Computed values

Task: estimate the DFT (r2SCAN) result for an O atom (bonded to 1 In and 3 Zn; 3.40 Å from the defect) at an O vacancy (charge +2; the missing O was bonded to 2 In and 2 Zn; nearest metals In at 2.1 Å, Zn at 2.6 Å, Zn at 2.6 Å, In at 2.7 Å and Zn at 3.2 Å) in a-InZnO (In:Zn = 1:3) (remark: such values missed their lab check; a learned potential made the glass; includes a lasting rearrangement of the glass).
Answer: ¹⁷O C_Q -2.40 MHz and EFG asymmetry parameter η 0.50

Q: What does spin-polarized r2SCAN+rVV10 on geometries relaxed without spin give for a capacitor at V = 0 (film: wurtzite GaN (0001), both electrodes: TaC (111) with C termination) (thickness 8 cation planes, NaCl-type TaC strained to the film, monodomain) (remark: the same calculation in HSE06 missed its lab check; an interface reacted; in GaN, electron barriers came out too high and hole barriers too low)?
A: The electron barrier Φ$_e$ at the interface with negative bound polarization charge is 0.69 eV, the Φ$_n$ (P pointing toward the interface) is 1.59 eV, the p-type SBH (polarization away from the interface) is 1.62 eV and the Schottky barrier for holes Φ$_{Bp}$ (P toward the contact) is 0.72 eV.

Q: What does PBEsol on HSE06 geometries give for the ($\mathrm{O_{i}}$–$\mathrm{O_{i}}$) defect complex in sapphire (alumina) (charge -1, spin 1/2, about C1 symmetry, nucleus: O with 4 Al at 1.81 to 2.03 Å, 4.05 Å from the atom with the most spin) (remark: this charge is never the stable one)?
A: The isotropic part of the ¹⁷O hyperfine tensor is -24.2 MHz, the ¹⁷O anisotropic hfi parameter (A∥ − a)/2 is -7.68 MHz, the oxygen-17 quadrupole coupling constant (QCC) is 1.70 MHz and the integrated spin magnetization in the atom's Voronoi volume is 0.044 electrons.

Q: What does HSE06 on r2SCAN+rVV10 geometries give for Bi-doped orthorhombic Pbcn HfO$_2$ with 6.25% of cation sites doped and charge-compensating O vacancies on 1.56% of O sites (fully relaxed Hf$_{30}$Bi$_2$O$_{63}$ supercell, one special quasi-random structure) (remark: not checked against measurements)?
A: The energy referenced to the polar Pca21 structure is 6.3 meV per formula unit.

Q: What does ωB97X-D3(BJ) give for gaseous MnCl(CO)5⁺ (doublet, cation of: pentacarbonylchloromanganese) (remark: a ground state's spin is unsure)?
A: The vibrational zero-point energy is 1.173 eV.

Q: What does HSE06-D3(BJ)//r2SCAN+rVV10 give for the etch step (*Si)2(*SiH)SiH + H2O(g) + H2O(g) → (*Si)2(*SiH)Si(OH) + H2(g) + H2O(g) (H2O replacing H, with a second H2O as the proton's relay) on Si(100)-(2×1), with one H on each dimer atom (1.18 nm² cell) (remark: not checked against measurements)?
A: The coadsorption energy of the two molecules before reaction (negative = bound) is -0.59 eV, the reaction energy from the separated reactants to the separated products is -0.46 eV, the reaction energy from the separated reactants to the adsorbed products, before desorption is -0.94 eV and the total desorption energy of both gaseous products is 0.48 eV.

Task: estimate the harmonic free energies on optB88-vdW//rev-vdW-DF2 result for NH$_3$/t-MoSi$_2$(112), Si-terminated surface (periodic surface cell of 1.24 square nanometres) (remark: not checked against measurements; rough, and ignores reactions).
Answer: equilibrium coverage at 200 °C and 10 Pa NH$_3$ 0.0 per nm², equilibrium coverage at 300 °C and 10 Pa NH$_3$ 0.0 per nm² and equilibrium coverage at 400 °C and 10 Pa NH$_3$ 0.0 per nm²

Task: estimate the r2SCAN-D4//ωB97X-D3(BJ) result for the gas-phase dissociative ionization e⁻ + WCl5(SMe2) → WCl5 + Me2S⁺ + 2 e⁻ (remark: not checked against measurements).
Answer: reaction threshold energy from thermochemistry at 0 K 9.35 eV

Q: What does r2SCAN ΔSCF on HSE06 geometries give for an O atom (bonded to 1 Si at 1.59 Å and 1 In at 2.00 Å with an angle of 144°; 2.6 Å from the defect's centre; 1.1 Å into the amorphous SiO2 from the interface) at an O vacancy (charge +2; 1.3 Å into the amorphous InGaZnO4 from the interface) in a stack of amorphous InGaZnO$_4$ capped with amorphous SiO$_2$ (remark: atoms' shifts narrowly missed their lab check; one small model of the interface; includes a wider rearrangement of the stack; atoms move off their sites; not converged with the cell's size)?
A: The O 1s core-level shift relative to the same atom in the defect-free structure is 0.89 eV.

Q: What does RPBE//r2SCAN+rVV10 give for the reaction Si2H6(g) → Si2H5* + H* (dissociative adsorption) at the two atoms of one dimer (bare Si and bare Si) on clean Si0.25Ge0.75(001)-2×1, strained to the lattice of Si (−3.0%) (2.36 nm² cell) (remark: r2SCAN+rVV10 missed its lab check on barriers; one random arrangement of the alloy)?
A: The activation barrier relative to the adsorbed state is 0.19 eV, the transition-state energy relative to the separated reactants is 0.38 eV, the reverse activation barrier E$_a$(rev) is 1.86 eV and the overall reaction barrier, maximum energy rise from any state to a subsequent state is 0.38 eV.

Task: estimate the transition-state theory on optB88-vdW//r2SCAN+rVV10 result for the reaction Ru(chd)(CO)3 → Ru(chd)(CO)2* + CO* (Ru(chd)(CO)3 = tricarbonyl(1,3-cyclohexadiene)ruthenium) at a full inhibitor layer of butanal (bound by butanal → C4H7O* + ½ H2; 3.8 per nm²) on clean ruthenium (0001) surface (A = 1.57 nm², P = 10 Pa) (remark: not checked against measurements; a product has no bond to the surface, and might desorb; an unconfirmed saddle; with estimated vibrations).
Answer: log10 of the rate constant of the reverse reaction in s⁻¹ at 250 °C -0.7

Q: What does hybrid DFT (HSE06) give for an O vacancy (charge +1; the missing O was bonded to 1 In, 1 Ga and 2 Zn; nearest metals Ga at 1.9 Å, Zn at 2.0 Å, In at 2.5 Å, Zn at 2.6 Å and Zn at 3.3 Å) in amorphous InGaZnO4 (remark: not checked against measurements; a learned potential made the glass; it may ionize in a larger cell)?
A: The energy relative to the average of the two neighboring charge states (positive if this form is never stable) is 1.05 eV.